Calculated properties

## amorphous SiO2 with 4.1 OH per 100 Å² of surface, reaction O-H* + Si2H6 → O-SiH2(SiH3)* + H2, 1.45 nm² supercell, gas pressure 10 Pa
transition-state theory on rev-vdW-DF2//r2SCAN+rVV10 results
remark: this method missed its lab check on sticking probabilities; one patch of a glass that a learned potential made; the slab has a lower form
log₁₀ of the net reaction rate per surface site (s⁻¹) at 150 °C, side reactions ignored: -11.8
log₁₀ of the net reaction rate per surface site (s⁻¹) at 250 °C, side reactions ignored: -9.7
log₁₀ of the net reaction rate per surface site (s⁻¹) at 350 °C, side reactions ignored: -8.2
log₁₀ of the net reaction rate per surface site (s⁻¹) at 450 °C, side reactions ignored: -7.1